Simulation summary

When a neutral nickel monovacancy (site 1 of 2) in tetragonal CoNi2W [I-4m2, #119] (32-atom cell, μ_i = μ_i(pure element)) is calculated with r²SCAN-L (remark: doubtful: it includes the strain energy of another functional's geometry), the formation energy is 1.5 eV.

We ran DFT-r2SCAN on cubic Fe6N2NiPt [Fm-3m, #225] and found that its enthalpy of formation is -0.1 eV atom⁻¹.

When the (11-20) surface of RhPt2Zn [R-3m] (9.6 Å film) is calculated with DFT-r2SCAN, the mean nearest-neighbor separation is 2.605 angstrom, the film thickness (nucleus to nucleus) is 8.447 angstrom and the closest atom–atom distance is 2.529 angstrom.

We ran MEAM (force field) on the (110) facet of tetragonal Ag3Cu2 [I4/mmm, #139] (5.9 Å thick layer) and found that its surface energy γ is 1.0 J/m2.